{"formula": "rhombohedral Al2Bi3GaH3Rb3", "sg": "No. 146", "case": "+3% uniaxial strain along [1-100], other dimensions held", "xc": "DSH", "computed smallest direct gap [eV]": 0.822}
{"formula": "rhombohedral MnVZr2", "sg": "No. 166", "xc": "DFT (PBEsol)", "magnetic moment [μB/atom]": 0.00}
{"formula": "monoclinic ordered Na3AlAs0.5P1.5", "sg": "No. 8", "xc": "DFT (PBEsol)", "mean electronic relative permittivity": 6.913, "long-wavelength refractive index (mean over directions)": 2.629}
{"formula": "orthorhombic Ga2InSb3", "sg": "No. 25", "xc": "PET-MAD-S 1.6 (machine-learned potential)", "formation energy [eV/atom]": -0.22}
{"formula": "hexagonal BeSTe2Zn2", "sg": "No. 186", "xc": "r2SCAN meta-GGA", "volume [Å³/atom]": 23.5}
{"formula": "alpha-tungstic oxide", "sg": "No. 129", "xc": "DFT (PBEsol)", "remark": "without LO-TO splitting", "highest zone-center phonon [cm-1]": 1033}
{"formula": "tetragonal CuFe2Pd3", "sg": "No. 123", "case": "on the lattice of Fe2Pd3Au", "xc": "HSE06 hybrid DFT", "remark": "without LO-TO splitting", "highest zone-center phonon [cm-1]": 205}
{"formula": "W2IrPt", "sg": "Cmmm", "xc": "OFR2", "volume [Å³/atom]": 15.0}
{"formula": "NaBaSF", "sg": "P4/nmm", "case": "+2.4% uniaxial strain along [001]", "xc": "DFT (PBEsol)", "computed band gap [eV]": 3.20}
{"formula": "orthorhombic ordered Mg0.5Hg0.5S", "sg": "No. 26", "xc": "r2SCAN+D3(BJ)-ATM", "formation energy [eV/atom]": -0.98}
{"formula": "tetragonal Cu4MnSe4", "sg": "No. 121", "case": "at 4 GPa", "xc": "DFT-LDA", "density of states within about 0.2 eV of the Fermi level [states/eV per atom]": 0.349, "spin polarisation near the Fermi level [%]": 92.99, "largest spin moment on one atom [μB]": 3.087}
{"formula": "tetragonal MoNNb", "sg": "No. 129", "xc": "optB88-vdW", "volume [Å³/atom]": 12.6}
{"formula": "trigonal CoO2Se2Sr2Zn", "sg": "No. 156", "xc": "HSE06 hybrid DFT", "remark": "not the ground state", "lowest optical phonon at the zone centre (negative if imaginary) [cm⁻¹]": 53.82}
{"formula": "trigonal ordered Ta0.5Nb0.5SiC2", "sg": "No. 156", "case": "-3% biaxial strain in the (10-10) plane", "xc": "DFT-LDA", "remark": "doubtful", "density of states within about 0.2 eV of the Fermi level [states/eV per atom]": 0.334}
{"formula": "hexagonal HLaS", "sg": "No. 187", "xc": "DFT (PBEsol)", "lowest optical phonon at the zone centre (negative if imaginary) [cm⁻¹]": 207.0}
{"formula": "tetragonal Al5Co4Ta", "sg": "No. 123", "xc": "r2SCAN meta-GGA", "resistivity from phonons at 300 K (in the basal plane) [μΩ cm]": 10.56, "resistivity from phonons at 300 K (along c) [μΩ cm]": 12.11, "electron-phonon coupling constant λ": 0.116, "electrons' mean free path at 300 K [nm]": 25.76}